Computed values

Calculations on an O atom (bonded to 2 In and 1 Ga; 3.16 Å from the defect) at an O vacancy holding two H (charge +2; as one H on metal and a hydroxyl; the missing O was bonded to 1 In, 1 Ga and 1 Zn; nearest metals Zn at 1.9 Å, Ga at 2.0 Å, In at 2.5 Å, Ga at 2.7 Å and Ga at 3.1 Å) in amorphous InGaZnO4 with HSE06 on r2SCAN geometries (remark: such values missed their lab check; a learned potential made the glass) yield a NQCC C_Q for ¹⁷O of 5.79 MHz.